{"compound": "CaTi2O4-type Al2MgO4", "system": "Ru dopant on an Al site (Ru_Al), 1 in 12", "method": "DFT-PBEsol", "total magnetization of the cell [Bohr magnetons]": 1, "largest single-site spin moment (m_max) [Bohr magnetons]": 0.630}